[r2SCAN+rVV10] Ho4OsGe in Pnma, No. 62: density = 10.65 g/cm³, energy above competing phases = 26 meV/atom, states at Fermi level = 0.57 per eV per atom
[r2SCAN+rVV10] Ho4In3 in I4/mmm, No. 139: density = 9.06 g/cm³, energy above competing phases = 51 meV/atom, states at Fermi level = 0.55 per eV per atom
[DFT (r2SCAN)] MoPd2 in Immm, No. 71: density = 11.55 g/cm³, energy above competing phases = -11 meV/atom, cohesive energy = 4.69 eV/atom, states at Fermi level = 0.67 per eV per atom
[DFT (r2SCAN)] MgBe35(CN2)36 in I-42m, No. 121: density = 2.15 g/cm³, energy above competing phases = 59 meV/atom, cohesive energy = 5.77 eV/atom
[r2SCAN+rVV10] Tl4PbSe3 in I4/mcm, No. 140: density = 9.27 g/cm³, energy above competing phases = 8 meV/atom, cohesive energy = 3.06 eV/atom [experiment: Tl4PbSe3 (tetragonal, P4/ncc): density 9.05 g/cm³ (experimental density)]
[r2SCAN+rVV10] ordered MgTe0.25Se0.75 in P-43m, No. 215: density = 3.46 g/cm³, energy above competing phases = 32 meV/atom, cohesive energy = 3.56 eV/atom
[r2SCAN+rVV10] Ca2AgGaTe4 in I-42m, No. 121: density = 4.35 g/cm³, energy above competing phases = 229 meV/atom, cohesive energy = 3.47 eV/atom
[DFT (r2SCAN)] TbAuAl2 in Cmcm, No. 63: density = 8.80 g/cm³, energy above competing phases = 14 meV/atom, states at Fermi level = 0.25 per eV per atom